Calculated properties

compound & theory & remark & longest Si-Si bond length within the adsorbate [Å] \\
\hline
SiH3SiH2SiH2(ads) on the mixed Ni–Si termination of NiSi(010) (unit cell edges b < a < c) & rev-vdW-DF2 & an adsorbate has partly split & 2.79 \\